{"compound": "ordered Mg2PdSn0.5Ge0.5", "space_group": "P-6m2", "method": "DFT-PBEsol", "mean atomic volume [A^3/atom]": 18.6}
{"compound": "Pt3Si", "space_group": "Pm-3m", "method": "MACE-MPA-0 (machine-learned potential)", "mean atomic volume [A^3/atom]": 14.8}
{"compound": "Hg2AsI2", "space_group": "P-1", "method": "PET-OMat-S+D3(BJ) (machine-learned potential)", "compression modulus [GPa]": 16}
{"compound": "Mo3S2Te4", "space_group": "P3m1", "method": "vdW-DF3-opt2", "mean atomic volume [A^3/atom]": 22.7}